Simulation summary

compound & symmetry & case & method & N(E) within ~0.2 eV of E$_F$ [states/eV per atom] & spin polarization P close to the Fermi level [%] & maximum local spin moment [μ_B] \\
\hline
Sc$_4$FeZn$_3$(110) slab & P4/mmm, no. 123 & 9.1 Å slab & HSE06 & 0.509 & -4.48 & 2.753 \\